Calculations on the band of the scissor of PH2 bonded to Si (one mode per cell) at the reacting site after the step PH3(g) → PH2* + H* (at two bonded surface atoms (bare Si and bare Si)) on Si(110) surface with all other sites capped by H (cell covering 1.3 square nanometres) with rev-vdW-DF2 (remark: not checked against measurements; the product may have lower forms) yield a per-cell infrared absorption intensity for light polarized normal to the surface of 0.4 km/mol. Calculations on the band of the Si-O stretch of OH bonded to Si (mixed with the motion of the slab's own bonds; the lower in wavenumber of 2 such; one mode per cell) at the reacting site after the step O-H* + Mo(NtBu)2(NMe2)2 → O-Mo(NtBu)2(NMe2)* + HNMe2 on low-cristobalite SiO2(101) (single-silanol coverage: 4.9 nm⁻²) (cell covering 1.6 square nanometres) with PBEsol (remark: not checked against measurements; the product may have lower forms; rough, from few k-points) yield an in-plane infrared intensity Ix + Iy per cell of 160 km/mol. Calculations on the band of the scissor of NH2 bonded to Si (6 modes per cell) at the reacting site before the step N-MoF5* + N2H4 → N-MoF4(NHNH2)* + HF (earlier: MoF6 binds at N-H and loses F as HF; one surface proton had also moved) on β-Si3N4(0001) with 6.0 NH2/nm² and 6.0 NH/nm² (cell covering 1.5 square nanometres) with PBEsol (remark: not checked against measurements; rough, from few k-points) yield an in-plane infrared intensity Ix + Iy per cell of 51 km/mol. With PBEsol, we obtain for the band of the bend of OH bonded to two Al (one mode per cell) at the reacting site after the step O-H* + SiH3(NSi2H6) → O-SiH3* + disilazane on hydroxyl-covered (0001) face of alpha-Al2O3 with 15.3 bridged OH groups/nm² (cell covering 1.4 square nanometres) (remark: not checked against measurements; the product may have lower forms) a per-cell infrared absorption intensity for light polarized normal to the surface of 6.3 km/mol. With PBEsol, we obtain for the band of the Ge-H stretch of GeH bonded to three Ge (one mode per cell) at the reacting site before the step GeH4(g) → GeH3* + H* (at two bonded surface atoms (bare Ge and bare Ge)) on Ge(110) surface with all other sites capped by H (cell covering 1.4 square nanometres) (remark: not checked against measurements) a per-cell infrared absorption intensity for light polarized normal to the surface of 15 km/mol. Calculations on the band of the bend of OH bonded to two Hf (the lower in wavenumber of 2 such; 2 modes per cell) at the reacting site before the step O-H* + SiMe3(NMe2) → O-SiMe3* + HNMe2 on OH-covered monoclinic HfO2(-111) (2.3 terminal OH nm⁻², 2.3 bridging OH nm⁻²) (cell covering 1.3 square nanometres) with rev-vdW-DF2 (remark: not checked against measurements) yield a per-cell infrared absorption intensity for light polarized normal to the surface of 49 km/mol.